Within r2SCAN with HSE06 band edges, interstitial P in zinc-blende AlAs (space group F-43m) (in the growth that favours it most, with chemical potentials relative to the elements of -0.24 eV for P) (remark: a lower state may be missing; not checked against measurements) is found to have an E_form at the VBM (q = -1) of 4.58 eV.
Within r2SCAN with HSE06 band edges, substitutional In on the Ge site in zinc-blende GeSi (space group F-43m) (in the growth that favours it most, with chemical potentials relative to the elements of 0 eV for In and 0 eV for Ge) (remark: not checked against measurements) is found to have an E_form at the VBM (q = 0) of 1.49 eV, an E_form at the VBM (q = -1) of 1.62 eV and a defect formation energy with EF halfway between the VBM and CBM of 1.08 eV.
Substitutional Cd on the C site in zinc-blende SiC (in the growth that favours it most, with chemical potentials relative to the elements of 0 eV for Cd and -0.59 eV for C) was studied in r2SCAN with HSE06 band edges (remark: a lower state may be missing; not converged with the cell's size; not checked against measurements), where its E_form at the VBM (q = +2) equals 5.77 eV and its E_form at the VBM (q = +1) equals 7.17 eV.
An interstitial P atom in α-Ga2O3 (space group R-3c) (with the pure elements as reservoirs) was studied in HSE (remark: a lower state may be missing; not checked against measurements), where its E_form at the VBM (q = +3) equals -6.36 eV and its E_form at the VBM (q = +1) equals 1.56 eV.
Within HSE, an interstitial Ru atom in α-AlF3 (with the pure elements as reservoirs) (remark: a lower state may be missing; the guest may have taken a host atom's site; a hybrid suits this metal reservoir poorly; not checked against measurements) is found to have an E_form at the VBM (q = +4) of -8.37 eV and an E_form at the VBM (q = +3) of -7.64 eV.
Within r2SCAN with HSE06 band edges, substitutional Mg on the Al site in CuAu-I GaAlAs2 (an ordered alloy, in the growth that favours it most, with chemical potentials relative to the elements of -1.28 eV for Mg and -1.19 eV for Al) (remark: not checked against measurements) is found to have an E_form at the VBM (q = -1) of 1.31 eV and a defect formation energy with EF halfway between the VBM and CBM of 0.39 eV.
An interstitial F atom in C-type Sc2O3 (with the pure elements as reservoirs) was studied in HSE (remark: a lower state may be missing; the guest may have taken a host atom's site; not checked against measurements), where its E_form at the VBM (q = +3) equals -3.58 eV, its E_form at the VBM (q = +2) equals -3.21 eV and its E_form at the VBM (q = +1) equals -2.51 eV.
Within HSE, an interstitial Ti atom in baddeleyite-type HfO2 (with the pure elements as reservoirs) (remark: a lower state may be missing; a hybrid suits this metal reservoir poorly; not checked against measurements) is found to have an E_form at the VBM (q = 0) of 3.91 eV, an E_form at the VBM (q = -1) of 9.03 eV and an E_form at the VBM (q = -2) of 14.53 eV.
Within r2SCAN with HSE06 band edges, substitutional F on the As site in cubic BAs (space group F-43m) (in the growth that favours it most, with chemical potentials relative to the elements of -3.92 eV for F and 0 eV for As) (remark: not checked against measurements) is found to have an E_form at the VBM (q = +1) of 4.66 eV, an E_form at the VBM (q = 0) of 5.30 eV, an E_form at the VBM (q = -1) of 6.43 eV and a defect formation energy with EF halfway between the VBM and CBM of 5.30 eV.
Substitutional Ge on the Ga site in ZnInGaO4 (space group R3m) (in the growth that favours it most, with chemical potentials relative to the elements of 0 eV for Ge and -1.11 eV for Ga) was studied in r2SCAN with HSE06 band edges (remark: not checked against measurements), where its E_form at the VBM (q = +1) equals -2.52 eV and its defect formation energy with EF halfway between the VBM and CBM equals -1.01 eV.
An interstitial K atom in GaN (in the growth that favours it most, with chemical potentials relative to the elements of -0.18 eV for K) was studied in r2SCAN with HSE06 band edges (remark: a lower state may be missing; not checked against measurements), where its E_form at the VBM (q = +1) equals 5.93 eV and its defect formation energy with EF halfway between the VBM and CBM equals 7.53 eV.
Substitutional Ti on the Al site in YAG (Y3Al5O12) (on the 16a site with 6 O neighbours at a mean 1.92 Å, in the growth that favours it most, with chemical potentials relative to the elements of -0.98 eV for Ti and -1.43 eV for Al) was studied in r2SCAN with HSE06 band edges (remark: not checked against measurements), where its E_form at the VBM (q = +1) equals -4.22 eV, its E_form at the VBM (q = 0) equals 0.30 eV, its E_form at the VBM (q = -1) equals 6.32 eV and its defect formation energy with EF halfway between the VBM and CBM equals -1.09 eV.
Within r2SCAN with HSE06 band edges, substitutional P on the O site in t-ZrO2 (in the growth that favours it most, with chemical potentials relative to the elements of -0.14 eV for P and -4.09 eV for O) (remark: an unsure finite-size correction; not checked against measurements) is found to have an E_form at the VBM (q = +7) of -20.86 eV, an E_form at the VBM (q = +5) of -13.44 eV and a defect formation energy with EF halfway between the VBM and CBM of -0.88 eV.
Substitutional Sb on the Ge site in cristobalite-like GeSe2 (space group I-42d) (in the growth that favours it most, with chemical potentials relative to the elements of -0.71 eV for Sb and -0.89 eV for Ge) was studied in r2SCAN+rVV10 with HSE06 band edges (remark: not checked against measurements), where its E_form at the VBM (q = +1) equals 0.03 eV, its E_form at the VBM (q = 0) equals 1.08 eV, its E_form at the VBM (q = -1) equals 2.21 eV and its defect formation energy with EF halfway between the VBM and CBM equals 1.02 eV.
Within HSE, substitutional Ru on the Sr site in cubic SrTiO3 (space group Pm-3m) (with the pure elements as reservoirs) (remark: a hybrid suits this metal reservoir poorly; not checked against measurements) is found to have an E_form at the VBM (q = -1) of 10.14 eV and an E_form at the VBM (q = -2) of 13.43 eV.
An interstitial Pd atom in ZnO (in the growth that favours it most, with chemical potentials relative to the elements of 0 eV for Pd) was studied in r2SCAN with HSE06 band edges (remark: a lower state may be missing; an unsure finite-size correction; not checked against measurements), where its E_form at the VBM (q = +3) equals 1.15 eV.
Within r2SCAN with HSE06 band edges, substitutional Ni on the Al site in InAl7N8 (space group Cm) (an ordered alloy, on the 2a site with 4 N neighbours at a mean 1.91 Å, with chemical potentials relative to the elements of -0.6 eV for Ni and -3.06 eV for Al) (remark: an unsure finite-size correction; not checked against measurements) is found to have an E_form at the VBM (q = -3) of 14.61 eV.
Within r2SCAN with HSE06 band edges, substitutional Ga on the Al site in Al7BN8 (space group Cm) (an ordered alloy, on the 4b site with 4 N neighbours at a mean 1.90 Å, in the growth that favours it most, with chemical potentials relative to the elements of 0 eV for Ga and -1.96 eV for Al) (remark: the host itself is unstable; the chemical potentials are unsure; the defect may not keep this charge in a larger cell; an unsure finite-size correction; not checked against measurements) is found to have an E_form at the VBM (q = +3) of -1.30 eV.
Within HSE, substitutional Ti on the Be site in wurtzite BeO (space group P63mc) (with the pure elements as reservoirs) (remark: a hybrid suits this metal reservoir poorly; not checked against measurements) is found to have an E_form at the VBM (q = -4) of 39.03 eV.
Within r2SCAN with HSE06 band edges, substitutional B on the As site in GaAs (in the growth that favours it most, with chemical potentials relative to the elements of -0.09 eV for B and -0.9 eV for As) (remark: not checked against measurements) is found to have an E_form at the VBM (q = -2) of 2.88 eV and a defect formation energy with EF halfway between the VBM and CBM of 1.52 eV.
Substitutional P on the O site in α-quartz GeO2 (space group P3121) (with chemical potentials relative to the elements of 0 eV for P and 0 eV for O) was studied in r2SCAN with HSE06 band edges (remark: an unsure finite-size correction; not checked against measurements), where its E_form at the VBM (q = +5) equals -5.91 eV, its E_form at the VBM (q = +4) equals -4.82 eV and its E_form at the VBM (q = +3) equals -3.29 eV.
Within r2SCAN with HSE06 band edges, interstitial Cr in ScAl7N8 (space group Cm) (an ordered alloy, in the growth that favours it most, with chemical potentials relative to the elements of 0 eV for Cr) (remark: a lower state may be missing; the defect may not keep this charge in a larger cell; an unsure finite-size correction; not checked against measurements) is found to have an E_form at the VBM (q = +5) of -2.29 eV.
Within r2SCAN with HSE06 band edges, As on Ti's site in rutile TiO2 (space group P42/mnm) (in the growth that favours it most, with chemical potentials relative to the elements of -1.18 eV for As and -7.32 eV for Ti) (remark: not checked against measurements) is found to have an E_form at the VBM (q = +1) of -1.99 eV and a defect formation energy with EF halfway between the VBM and CBM of -0.30 eV.
Within r2SCAN with HSE06 band edges, interstitial Ti in β-MoSi2 (space group P6222) (in the growth that favours it most, with chemical potentials relative to the elements of -1.24 eV for Ti) (remark: an unsure finite-size correction; a lower state may be missing; not checked against measurements) is found to have an E_form at the VBM (q = +2) of 7.88 eV, an E_form at the VBM (q = +1) of 8.16 eV, an E_form at the VBM (q = 0) of 8.30 eV and a defect formation energy with EF halfway between the VBM and CBM of 8.30 eV.
Within r2SCAN+rVV10 with HSE06 band edges, Ga on Ge's site in α-GeSe (space group Pnma) (in the growth that favours it most, with chemical potentials relative to the elements of -1.06 eV for Ga and 0 eV for Ge) (remark: not checked against measurements) is found to have an E_form at the VBM (q = +1) of 0.83 eV, an E_form at the VBM (q = 0) of 1.14 eV, an E_form at the VBM (q = -1) of 1.59 eV and a defect formation energy with EF halfway between the VBM and CBM of 0.91 eV.
Within r2SCAN+rVV10 with HSE06 band edges, substitutional Zn on the Mo site in 3R-MoS2 (in the growth that favours it most, with chemical potentials relative to the elements of -1.95 eV for Zn and -2.97 eV for Mo) (remark: not checked against measurements) is found to have an E_form at the VBM (q = +2) of 4.88 eV, an E_form at the VBM (q = 0) of 4.31 eV, an E_form at the VBM (q = -1) of 4.64 eV, an E_form at the VBM (q = -2) of 5.62 eV and a defect formation energy with EF halfway between the VBM and CBM of 3.93 eV.
Within r2SCAN+rVV10 with HSE06 band edges, an interstitial Ni atom in hexagonal CdS (in the growth that favours it most, with chemical potentials relative to the elements of 0 eV for Ni) (remark: a lower state may be missing; not checked against measurements) is found to have an E_form at the VBM (q = +2) of -0.38 eV, an E_form at the VBM (q = +1) of 0.05 eV, an E_form at the VBM (q = 0) of 1.83 eV and a defect formation energy with EF halfway between the VBM and CBM of 1.16 eV.
Within r2SCAN with HSE06 band edges, substitutional Cd on the Al site in α-Al2O3 (space group R-3c) (in the growth that favours it most, with chemical potentials relative to the elements of -1.42 eV for Cd and -6.62 eV for Al) (remark: not checked against measurements) is found to have an E_form at the VBM (q = -1) of 5.14 eV, an E_form at the VBM (q = -2) of 14.14 eV and a defect formation energy with EF halfway between the VBM and CBM of 1.09 eV.
Within HSE, C on F's site in rhombohedral YOF (space group R-3m) (with the pure elements as reservoirs) (remark: an unsure finite-size correction; not checked against measurements) is found to have an E_form at the VBM (q = +5) of -5.21 eV.
Within r2SCAN with HSE06 band edges, F on Si's site in diamond cubic Si (space group Fd-3m) (in the growth that favours it most, with chemical potentials relative to the elements of -4.24 eV for F and 0 eV for Si) (remark: not checked against measurements) is found to have an E_form at the VBM (q = +1) of 3.58 eV, an E_form at the VBM (q = 0) of 4.07 eV, an E_form at the VBM (q = -1) of 5.08 eV, an E_form at the VBM (q = -2) of 6.52 eV and a defect formation energy with EF halfway between the VBM and CBM of 4.07 eV.
Within r2SCAN+rVV10 with HSE06 band edges, substitutional Er on the Sn site in tetragonal SnO (in the growth that favours it most, with chemical potentials relative to the elements of -5.68 eV for Er and 0 eV for Sn) (remark: an unsure finite-size correction; the guest's 4f shell is frozen; not checked against measurements) is found to have an E_form at the VBM (q = +1) of 1.78 eV and a defect formation energy with EF halfway between the VBM and CBM of 1.91 eV.
Within r2SCAN with HSE06 band edges, an interstitial Ni atom in rutile SnO2 (in the growth that favours it most, with chemical potentials relative to the elements of 0 eV for Ni) (remark: a lower state may be missing; an unsure finite-size correction; not checked against measurements) is found to have an E_form at the VBM (q = +3) of -4.25 eV.